Simulation summary

With r2SCAN on HSE06 geometries, we obtain for a vanadium substitutional on Hf in monoclinic HfO2 (charge -2, spin 3/2, about C1 symmetry, nucleus: Hf with 7 O at 2.01 to 2.27 Å, 3.11 Å from the atom with the most spin) (remark: hardly checked against measurements for such a metal; the isotropic part lacks core polarization) an isotropic ¹⁷⁷Hf hyperfine coupling a of 3.38 MHz and an axial ¹⁷⁷Hf hyperfine coupling b (A∥ = a + 2b) of 0.11 MHz.